compound; system; method; remark; result
clean rutile TiO2(110); ordered monolayer of the amine C4H11N (R-NH2 → RNH2*, R = butyl), 5.23 molecules per nm², 2 per cell; r²SCAN+rVV10 on rev-vdW-DF2 geometries; "not checked against measurements; sensitive to the slab's thickness; not every molecule is bonded to the surface"; reaction energy per molecule relative to the uncoated surface and gas-phase molecules (negative = favorable) -1.29 eV
adsorbate-free Rh(111) surface; ordered monolayer of the thiol C11H25NS (R-SH → RS* + ½ H2, R = 11-aminoundecyl), 4.02 molecules per nm², 1 per cell; BEEF-vdW on rev-vdW-DF2 geometries; not checked against measurements; "reaction energy per molecule relative to the uncoated surface and gas-phase molecules (negative = favorable) -2.29 eV; work function of the unfunctionalized surface 5.36 eV"
adsorbate-free Ir(111) surface; ordered monolayer of the carboxylic acid C7HF5O2 (R-COOH → RCOO* + ½ H2, R = pentafluorophenyl), 3.14 molecules per nm², 2 per cell; optB88-vdW on rev-vdW-DF2 geometries; "not checked against measurements; a thicker slab probably binds a little more strongly"; reaction energy per molecule relative to the uncoated surface and gas-phase molecules (negative = favorable) -1.39 eV
bare (10-10)-oriented AlN surface; ordered monolayer of the phosphonic acid C11H25O3P (R-PO(OH)2 → RPO3H* + H*, R = undecyl, H* on a surface anion), 2.59 molecules per nm², 2 per cell; r²SCAN+rVV10 on rev-vdW-DF2 geometries; "not checked against measurements; protons moved, so the layer isn't quite the equation's product"; reaction energy per molecule relative to the uncoated surface and gas-phase molecules (negative = favorable) -7.50 eV